At the GGA-PBEsol level, NaScAg2Cl6 [R3, no. 146] (at 6 GPa) shows a VRH shear modulus G of 8.04 GPa, an E_VRH of 23.11 GPa, an elastic stiffness coefficient c11 of 80.41 GPa, an elastic stiffness coefficient c12 of 62.78 GPa and an elastic stiffness coefficient c13 of 58.18 GPa.
At the GGA-PBEsol level, BaBiPO6 [P312, no. 149] shows a VRH shear modulus G of 41.11 GPa, an E_VRH of 108.5 GPa, an elastic stiffness coefficient c11 of 207.0 GPa, an elastic stiffness coefficient c12 of 110.0 GPa and an elastic stiffness coefficient c13 of 52.12 GPa.
According to PET-OMAD-S (machine-learned potential), ZrAl6 [C2/m, no. 12] (remark: doubtful: the cell is unstable against strain in DFT) has a VRH shear modulus G of 13.94 GPa, an E_VRH of 39.21 GPa, an isotropic Poisson ratio (VRH) of 0.406, a longitudinal acoustic velocity (polycrystalline average) of 5.042 km s⁻¹, a transverse wave speed c_T in a polycrystalline solid of 2.004 km s⁻¹ and a θ_D from elastic constants of 261.4 K.
At the SevenNet-l3i5 (machine-learned potential) level, Mg2ZrCu [P4/mmm] shows a VRH shear modulus G of 28.29 GPa, an E_VRH of 74.43 GPa, a ΔE relative to I4/mmm of 76.40 meV atom⁻¹, an isotropic Poisson ratio (VRH) of 0.316, a longitudinal acoustic velocity (polycrystalline average) of 4.822 km s⁻¹ and a transverse wave speed c_T in a polycrystalline solid of 2.503 km s⁻¹.